Computed values

At the r²SCAN+rVV10 level, wz-GaN with a cation-site Gd concentration of 8.33% (uniform switching path through layered-hexagonal, (0001) film, ε_biax = 0%, one quasirandom Ga44Gd4N48 cell) (remark: this method missed its lab check; real films switch at far lower fields) shows an intrinsic coercive field from the maximum slope of the switching path, forward of 41.7 MV/cm and a backward intrinsic coercive field (maximum-slope estimate from the switching path) of 41.7 MV/cm.

According to PBE0-D3(BJ)/SMD//B3LYP-D4 with no outer waters, the reaction [Mn(H2O)6]²⁺ + C6H5N3 ⇌ [Mn(C6H5N3)(H2O)5]²⁺ + H2O in aqueous solution (ligand, in any protonation state: benzotriazole) (remark: the same calculation in ωB97M-V/SMD missed its lab check; the method's mean absolute error on like measurements is 8.8 log units) has a base-10 logarithm of the binding constant K at 25 °C of -0.2.

At the RPBE//rev-vdW-DF2 level, the surface reaction AlClF* → AlCl* + F* on the Al-terminated γ-TiAl(110) surface (remark: this method puts whole depositions too far uphill) shows a reaction energy at infinite separation of the adsorbed species of 0.39 eV.

At the DFT (r2SCAN) level, an O atom (bonded to 2 In and 2 Zn at 2.03 to 2.15 Å) in a-InGaZnO4 obtained at a quenching rate of 270 K ps⁻¹ (defect-free, melt-quenched sample 2) (remark: such values missed their lab check; a learned potential made the glass) shows an oxygen-17 quadrupolar coupling C_Q of 4.29 MHz and a η_Q of 0.31.

According to HSE06 (partly with r²SCAN force constants) + T-matrix and Boltzmann transport, the point defect N_{O} in MgO in Fm-3m, #225 (defect charge +1, spin moment 2 μ_B, concentration 1·10²⁰ cm⁻³, neglecting scattering by free electrons and holes) (remark: the same calculation in r2SCAN missed its lab check on dopants that give free carriers; leaves out scattering by the defect's spin or reorientation) has a ⟨τ_ph-def⁻¹⟩ at 2 THz (mass difference only) of 0.00056 ns⁻¹, a ⟨τ_ph-def⁻¹⟩ at 3 THz (mass difference only) of 0.0027 ns⁻¹, a ⟨τ_ph-def⁻¹⟩ at 4 THz (mass difference only) of 0.0079 ns⁻¹, a ⟨τ_ph-def⁻¹⟩ at 6 THz (mass difference only) of 0.033 ns⁻¹, a ⟨τ_ph-def⁻¹⟩ at 8 THz (mass difference only) of 0.050 ns⁻¹ and a ⟨τ_ph-def⁻¹⟩ at 12 THz (mass difference only) of 3.4 ns⁻¹.

At the scalar-relativistic ωB97M-V level, the zinc–silver neutral-atom pair in isolation (lowest electronic state found, unrestricted calculation) (remark: unlike r2SCAN's) shows a net number of unpaired electrons at 0.5 Å of 1.

According to RPBE ΔSCF on r²SCAN+rVV10 geometries, a surface Si atom (bonded to 2 Co and 2 Si, and to C of the adsorbate; level with the adsorbate-free surface's top heavy atom; one of 2 alike) beside intact adsorbed CF on clean CoSi2(111) with the surface stacking sequence Si/Co/Si (surface concentration Γ = 0.91 nm⁻²) (remark: its lab check passed, but had no case like this; at best metastable, as a reacted form is lower; a bond of the surface opens) has a Si 2p3/2 binding energy (referenced to the Fermi level, calibrated to one measured line) of 99.10 eV and a Si 2p3/2 core-level shift with respect to the substrate line of -0.40 eV.

According to LC-ωPBE-D3(BJ)/SMD//B3LYP-D4, the breaking of the Ge-Si bond in a cluster model of SiGe, GeH(SiH3)(OH)-SiH3, on reaction with F⁻ in the aqueous phase (1 M etchant, +3 explicit H2O, direct reaction, no adduct formed) (remark: this method missed its lab check; the change with temperature is unreliable; ωB97M-V's barriers for Ge and SiGe are far above those from measured etch rates) has a decadic logarithm of the Eyring–Polanyi rate per bond in s⁻¹ at 80 °C with etchant at 1 mol dm⁻³ of -11.7.

According to LAK on r²SCAN geometries, an O atom (neighbours Ga at 1.85 Å (which has 3 O), Ga at 1.91 Å (5 O), Zn at 1.95 Å (4 O); 2.86 Å from the defect) at an O vacancy (charge +1; the missing O was bonded to 3 Ga; nearest metals Ga at 1.7 Å, Ga at 1.8 Å, Ga at 2.3 Å, Ga at 3.4 Å and Ga at 3.4 Å) in a-Ga-Zn-O (cation ratio Ga:Zn = 5:1) (remark: a learned potential made the glass; this form is never the stable one in HSE06) has a N_s↑ − N_s↓ in the atom's PAW sphere of 0.007 electrons and an on-site p spin magnetisation within the PAW radius of 0.072 electrons.

According to optB88-vdW//rev-vdW-DF2, Ta(NH2)Cp adsorbed on N-terminated ε-TaN(10-11) (remark: the same calculation in rev-vdW-DF2 missed its lab check) has a formation energy referenced to solid Ta and gas-phase CH4, NH3 and H2 of 2.30 eV.

At the LAK with a full core hole on r²SCAN geometries level, an O atom (neighbours Ga at 2.03 Å (which has 5 O), In at 2.03 Å (4 O), In at 2.14 Å (5 O), In at 2.39 Å (7 O); 2.75 Å from the defect) at an O vacancy (charge +2; the missing O was bonded to 3 In and 1 Zn; nearest metals In at 2.4 Å, Zn at 2.5 Å, In at 2.6 Å, In at 2.6 Å and In at 3.4 Å) in amorphous multicomponent oxide with In, Ga and Zn cations in a mole ratio of 2:1:1 (remark: such values missed their lab check; a learned potential made the glass) shows an O K-edge XAS onset shift vs. the same atom in the defect-free structure of -0.21 eV and an O K-edge XAS centroid shift vs. the same atom in the defect-free structure of -0.18 eV.

According to DD-RSH-CAM, the point defect Cl_{O} in monoclinic ZrO2 in P2_1/c, #14 (4e site, 3 Zr + 1 O neighbors, mean distance 2.21 Å) (remark: a lower state may be missing; a further charge may be stable; this method missed its lab check) has a maximum stable charge state, q_max of 1 e and a minimum stable charge state of -1 e.

At the transition-state theory on r²SCAN+rVV10 level, bis(ethylcyclopentadienyl)ruthenium adsorbed on a full inhibitor layer of butylphosphonic acid (bound by BuPO3H2 + OH* → PC4H10O3* + H2O; 3.4 per nm²) on a-TiO2 with a surface OH coverage of 4.1 per nm² (slab cell with a surface area of 1.46 nm²) (remark: not checked against measurements; one patch of a glass that a learned potential made; with estimated vibrations) shows an Arrhenius activation energy E_a,des for desorption of the intact molecule, T = 250 °C of 0.78 eV, a lg(A/s⁻¹) for desorption of the undissociated molecule, T = 250 °C of 18.2, a log10 k_des (k_des in s⁻¹) for desorption of the intact molecule at 150 °C of 9.0, a log10 k_des (k_des in s⁻¹) for desorption of the intact molecule at 250 °C of 10.8 and a log10 k_des (k_des in s⁻¹) for desorption of the intact molecule at 350 °C of 12.0.

At the RPBE//rev-vdW-DF2 level, the Langmuir–Hinshelwood step cyclo[CCHCH2CHCHCHCH2CH](a) + O(a) → cyclo[CCCH2CHCHCHCH2CH](a) + OH(a) over Rh(111) shows an activation barrier with respect to the separately adsorbed reactants of 1.36 eV.

According to RPBE//rev-vdW-DF2, the dissociation of cyclo[CH2CH2CH2CHCHCH]* into chd* and H* on the Ni(111) surface (chd: 1,3-cyclohexadiene) has an energy barrier for the surface reaction from the adsorbed initial state of 0.74 eV.

At the r²SCAN-D4//ωB97X-D3(BJ) level, gaseous IrO2H2⁻ (triplet, anion of: dihydridodioxoiridium) (remark: a ground state's spin is unsure) shows a S–T gap E_singlet − E_triplet (without ZPVE) of 0.17 eV.